[HSE06] Lu3GeSe2 (space group Immm), constrained to the Sc3GeSe2 lattice: density of electronic states g(E) within roughly 0.2 eV on either side of the Fermi level = 0.188 states/eV per atom
[vdW-DF3-opt1] Zr2Se (space group P4/nmm): density of electronic states g(E) within roughly 0.2 eV on either side of the Fermi level = 0.706 states/eV per atom
[r²SCAN] Be3SnS2Te2 (space group P3m1), pressure: 6 GPa: density of electronic states g(E) within roughly 0.2 eV on either side of the Fermi level = 0.197 states/eV per atom
[optB88-vdW] TaW2MoP4 (space group Pmm2): density of electronic states g(E) within roughly 0.2 eV on either side of the Fermi level = 0.471 states/eV per atom
[r²SCAN] SrAuGa3 (space group I4mm): density of electronic states g(E) within roughly 0.2 eV on either side of the Fermi level = 0.327 states/eV per atom, isotropically averaged Drude plasma energy = 5.888 eV, unscreened plasma energy in the basal plane = 6.141 eV, c-axis Drude plasma frequency = 5.347 eV, ⟨ρλ⟩ (orientational average) = 13.24 10⁻¹⁶ Ω m², ab-plane ρ × λ = 11.81 10⁻¹⁶ Ω m²
[HISS] Y2ZnPt3 (space group R-3m): density of electronic states g(E) within roughly 0.2 eV on either side of the Fermi level = 0.349 states/eV per atom
[PBEsol] CaNi2Si (space group P6_3/mmc): density of electronic states g(E) within roughly 0.2 eV on either side of the Fermi level = 0.560 states/eV per atom
[PBEsol] CaMg3 (space group P6_3/mmc): density of electronic states g(E) within roughly 0.2 eV on either side of the Fermi level = 0.565 states/eV per atom
[r²SCAN+SOC] VWCN (space group P3m1), -0.8% [11-20] uniaxial strain: density of electronic states g(E) within roughly 0.2 eV on either side of the Fermi level = 0.173 states/eV per atom, average electron speed at the Fermi level = 2.738 10⁵ m/s, energy relative to the unstrained structure = 1.176 meV per atom, uniaxial stress (tension positive) = -5.045 GPa
[LDA] NaCl-type gallium telluride, -2% [111] uniaxial strain: density of electronic states g(E) within roughly 0.2 eV on either side of the Fermi level = 0.379 states/eV per atom, average electron speed at the Fermi level = 11.94 10⁵ m/s, energy relative to the unstrained structure = 1.446 meV per atom, uniaxial stress (tension positive) = -1.051 GPa
[BEEF-vdW] vanadium aluminum carbide MAX phase (space group P6_3/mmc): density of electronic states g(E) within roughly 0.2 eV on either side of the Fermi level = 0.585 states/eV per atom
[r²SCAN+D3(BJ)] MgCu2Ga (space group P4/mmm), shear strain of +2.4% between the [100] and [001] directions: density of electronic states g(E) within roughly 0.2 eV on either side of the Fermi level = 0.235 states/eV per atom, average electron speed at the Fermi level = 11.31 10⁵ m/s, energy relative to the unstrained structure = 1.839 meV per atom, shear component of the stress tensor = 1.806 GPa
[r²SCAN+D3(BJ)-ATM] MoSi2-type Au2Al: density of electronic states g(E) within roughly 0.2 eV on either side of the Fermi level = 0.223 states/eV per atom, average electron speed at the Fermi level = 12.27 10⁵ m/s
[r²SCAN] MgRuAs (space group P4/nmm): density of electronic states g(E) within roughly 0.2 eV on either side of the Fermi level = 0.547 states/eV per atom, isotropically averaged Drude plasma energy = 3.864 eV, unscreened plasma energy in the basal plane = 4.429 eV, c-axis Drude plasma frequency = 2.357 eV, ⟨ρλ⟩ (orientational average) = 13.79 10⁻¹⁶ Ω m², ab-plane ρ × λ = 10.66 10⁻¹⁶ Ω m²
[r²SCAN] Mg4IrCuGe2 (space group P-6m2): density of electronic states g(E) within roughly 0.2 eV on either side of the Fermi level = 0.220 states/eV per atom
[TPSS] Zr3Bi (space group P6_3/mmc): density of electronic states g(E) within roughly 0.2 eV on either side of the Fermi level = 1.212 states/eV per atom
[r²SCAN+rVV10] scandium(III) telluride (Sc2Te3) (space group C2/c), pressure: 6 GPa: density of electronic states g(E) within roughly 0.2 eV on either side of the Fermi level = 0.059 states/eV per atom
[PBEsol] V6PtAl (space group Pm-3): density of electronic states g(E) within roughly 0.2 eV on either side of the Fermi level = 1.383 states/eV per atom, Voigt–Reuss–Hill shear modulus = 97.27 GPa, aggregate Young's modulus Y (VRH) = 252.5 GPa, elastic constant C11 = 366.7 GPa, elastic constant C12 = 128.7 GPa, elastic constant C44 = 84.96 GPa
[N12] Ta5Pt (space group C2/m): density of electronic states g(E) within roughly 0.2 eV on either side of the Fermi level = 0.668 states/eV per atom
[WC] MnFeGa2 (space group Fm-3m), on the lattice of MnFeAl2: density of electronic states g(E) within roughly 0.2 eV on either side of the Fermi level = 1.127 states/eV per atom, average electron speed at the Fermi level = 1.954 10⁵ m/s, near-EF spin polarization = -60.71 %, largest atomic spin magnetic moment = 2.421 μB
[BEEF-vdW] chromium diboride (CrB2) (space group R-3m): density of electronic states g(E) within roughly 0.2 eV on either side of the Fermi level = 0.422 states/eV per atom
[PBEsol] RuRh2 (space group I4/mmm): density of electronic states g(E) within roughly 0.2 eV on either side of the Fermi level = 0.985 states/eV per atom, average electron speed at the Fermi level = 5.315 10⁵ m/s, isotropically averaged Drude plasma energy = 8.331 eV, unscreened plasma energy in the basal plane = 8.893 eV, c-axis Drude plasma frequency = 7.074 eV, ⟨ρλ⟩ (orientational average) = 4.623 10⁻¹⁶ Ω m²
[HSE06] LaHf2Al4 (space group I4/mmm), constrained to the LaNb2Al4 lattice: density of electronic states g(E) within roughly 0.2 eV on either side of the Fermi level = 0.642 states/eV per atom
[PBEsol] MnRhCoSi (space group F-43m): density of electronic states g(E) within roughly 0.2 eV on either side of the Fermi level = 0.277 states/eV per atom, average electron speed at the Fermi level = 5.797 10⁵ m/s, near-EF spin polarization = 84.41 %, Voigt–Reuss–Hill shear modulus = 91.52 GPa, aggregate Young's modulus Y (VRH) = 243.2 GPa, elastic constant C11 = 319.8 GPa